First-principles data

Q: What does DFT (r2SCAN) give for an In atom (bonded to 6 O; 3.94 Å from the defect) at interstitial H (charge -1; as H on metal; nearest metals Ga at 1.6 Å, In at 2.1 Å, Ga at 2.9 Å, Ga at 3.3 Å and Ga at 3.7 Å) in amorphous In-Ga-Zn oxide (In:Ga:Zn = 2:1:1) (remark: not checked against measurements; a learned potential made the glass; usually not the lowest form at this charge; includes a lasting rearrangement of the glass; without the cell's charged background, about 0.2 eV higher per unit of positive charge; with the core hole its sign may differ)?
A: The initial-state In 1s binding-energy shift (relative to its element's mean in the defect-free film) is -0.04 eV and the initial-state In 1s binding-energy shift (relative to the same atom without the defect) is -0.09 eV.

Task: estimate the DFT (r2SCAN) result for an In atom (bonded to 5 O; 3.29 Å from the defect) at interstitial H (charge +1; as a hydroxyl; nearest metals Zn at 2.6 Å, Ga at 2.7 Å, In at 2.7 Å, Zn at 2.7 Å and Zn at 2.8 Å) in amorphous InGaZnO$_4$ generated with a cooling rate of 270 K/ps (remark: not checked against measurements; a learned potential made the glass; without the cell's charged background, about 0.2 eV higher per unit of positive charge; with the core hole its sign may differ).
Answer: initial-state In 1s binding-energy shift (relative to its element's mean in the defect-free film) -0.05 eV and initial-state In 1s binding-energy shift (relative to the same atom without the defect) -0.01 eV